Simulation summary

- MoGeSi (No. 123): r2SCAN formation energy -0.3 eV per atom
- NaCd₄P₃ (No. 166), (112̄0) slab, 10.8 Å film: sX-LDA ionization energy 5.0 eV
- PtNiGe2 (P21/m), (010) surface, 3.6 Å film: PBEsol surface energy 1.2 J/m²
- EuIr₂Si₂ (No. 139), (100) slab, 6.1 Å film: PBEsol mean distance to the nearest neighbour 2.509 Å, distance between the film's outermost nuclei 4.334 Å, shortest distance between two atoms 2.332 Å
- Fr₂PtH₂ (No. 139), (100) slab, 8.8 Å film: r2SCAN ionization energy 2.0 eV
- Sr₂MnO₃Cl (No. 129), (100) slab, 7.7 Å film: PBEsol electron affinity 3.1 eV
- RbNa₂SbO₄ (No. 121): HSE06 calculated smallest direct gap 4.547 eV
- ordered PbSe₀.₂₅Te₀.₇₅ (No. 65), neutral Pb vacancy (VPb) (next to 2 Se and 4 Te), 32-atom cell: r²SCAN+rVV10 calculated widest gap near the Fermi level 0.926 eV, calculated gap between filled and empty levels 0.000 eV
- AgAlSnSe₄ (No. 74), Br-for-Se substitution (BrSe) (next to 1 Ag, 2 Al and 1 Sn), 1 in 16: SCAN (remark: doubtful: it includes the strain energy of another functional's geometry) substitution energy -0.4 eV
- MnPtCu2 (P4/mmm), Zn substituting for Pt, 1 in 8: PBEsol+DMFT largest lasting moment of a d shell in the paramagnet 3.833 μB, largest instantaneous moment of a d shell 3.932 μB
- Ir₂Al₈Ge (No. 12), (010) slab, 21.4 Å film: SCAN+rVV10 work function 4.5 eV
- Ag₂HgGeS₂Se₂ (No. 1): CAM-B3LYP calculated band gap 3.4 eV
- Sc₄InAl₂N₇ (No. 8), neutral N vacancy (VN) (site 3 of 7), 42-atom cell, from the pure elements: SevenNet-0 (machine-learned potential) formation energy 3.6 eV
- In₃Ga₂P₂Sb₃ (No. 8), neutral Ga vacancy (VGa) (next to 4 Sb), 30-atom cell, from the pure elements: AM05 (remark: doubtful: it includes the strain energy of another functional's geometry) formation energy 1.7 eV
- NiAuSn₄ (No. 14), (001) slab, 13.2 Å film: rev-vdW-DF2 (remark: doubtful) density of states within about 0.2 eV of the Fermi level 0.567 states/eV per atom
- Rb₂Hg₃Sn₂S₈ (No. 2): r2SCAN electron effective mass 0.32 electron masses
- HfGe₃Si₂N₈ (No. 160), neutral N vacancy (VN) (next to 2 Ge and 2 Si), 28-atom cell, from the pure elements: PBEsol formation energy 3.3 eV
- BaMgAl2Si (Imm2), neutral Ba vacancy, 25-atom cell, from the pure elements: PET-MAD-S 1.6 (machine-learned potential) formation energy 2.9 eV
- A15-type V₃Ge, La-for-vanadium substitution (La_V), 1 in 24: r2SCAN lattice constant a 4.798 Å, mean distance from the doped site to its 14 nearest neighbours 2.921 Å, change in volume per atom 3.964 %
- La3Ag2NiGa2Sn (Amm2): r2SCAN density 7.546 g/cm³, mean distance to the nearest neighbour 2.863 Å, lattice constant a 4.216 Å, lattice constant b 12.96 Å, lattice constant c 7.646 Å, mean distance from Sn to its 12 nearest neighbours 3.194 Å
- Ti₅SiCN₃ (No. 44): LDA density of states within about 0.4 eV of the Fermi level 0.430 states/eV per atom
- pyrite-type PtN₂, (001) slab, 4.8 Å film: r2SCAN mean distance to the nearest neighbour 1.511 Å, shortest distance between two atoms 1.257 Å
- Zn₁₂In (No. 139), Ga-for-Zn substitution (GaZn) (site 3 of 3), 4.17% Ga: r2SCAN (remark: doubtful: the cells may differ in a second way, such as a distortion that only some of them made, so their differences needn't come from the stated change) lattice constant c 5.213 Å, mean distance from the doped site to its 10 nearest neighbours 2.807 Å
- SrHOBr (No. 186), (112̄0) slab, 4.1 Å film: HSE06 surface energy 0.4 J/m²
- HgPtCl6 (C2/m), sheet, 1 layer: HISS ionization energy 8.3 eV
- TaO (Pm-3m): HISS calculated band gap 0.0 eV
- Mg₄Au₃Ga (No. 123): PET-OMat-S (machine-learned potential) volume 18 Å³ per atom
- YZnGeN₃ (No. 9), neutral Zn vacancy (VZn), 36-atom cell: LDA net spin moment of the cell 2 μB, largest spin moment on one atom 0.426 μB
- Co₄PtNi (No. 191), (112̄0) slab, 4.0 Å film: r2SCAN surface energy 2.1 J/m²
- Ca₂CuAu (No. 65): HSE06 calculated band gap 0.0 eV
- Ru2CoAgAl4 (R-3m), neutral Al vacancy (14-fold site), 32-atom cell, from the pure elements: r²SCAN-L (remark: doubtful: it includes the strain energy of another functional's geometry) formation energy 2.4 eV
- SrNi₂In₂ (No. 12): PBEsol volume 21 Å³ per atom